First-principles data

According to RPBE, Hf at the Σ5 (001) twist grain boundary in fcc Cu (1 solute atom per 0.64 nm²) (remark: the same calculation in r2SCAN missed its lab check; may depend strongly on the coverage) has a segregation energy at the most stable site, relative to a substitutional site in bulk Cu (negative = favorable segregation) of -0.63 eV.